ZrTiVO in Immm; PET-OMat-S (machine-learned potential); atomic volume: 14.9 Å3/atom